Calculated properties

crystal; symmetry; theory; density of states within about 0.4 eV of the Fermi energy [states/eV per atom]; Hill shear modulus [GPa]; Young's modulus E in the Hill approximation [GPa]; highest zone-center phonon frequency of the computed cell [1/cm]; ΔH_mix relative to Ti4AgZn (P4/mmm) and Ti4PdZn (P4/mmm) [meV per atom]; VRH Poisson's ratio
Zn2PdAgTi8; I4/mmm, #139; DFT-PBEsol; 0.769; 54.88; 144.6; 292.3; 7.197; 0.317